Simulation summary

Boltzmann equation in the hybrid HSE06 predicts that ZnMnSi₂O₆ in C2/c, no. 15 has a κC/(κP + κC) at 300 K (phonon BTE, HSE06) of 13.79 % and a mode-averaged relative phonon linewidth ⟨Γ/ω⟩ (HSE06 + BTE, 300 K) of 2.63 %. Boltzmann equation in the hybrid HSE06 predicts that alpha-samarium metaborate has a κC/(κP + κC) at 300 K (phonon BTE, HSE06) of 11.97 %, a lattice thermal conductivity anisotropy ratio κ_max/κ_min at 300 K (BTE, HSE06) of 3.66, a smallest eigenvalue of κ_lat (HSE06, phonon BTE, T = 300 K) of 2.02 W m⁻¹ K⁻¹, a HSE06 average phonon linewidth-to-frequency ratio at 300 K of 2.4 % and a κl,avg (HSE06, T = 300 K) of 3.92 W m⁻¹ K⁻¹.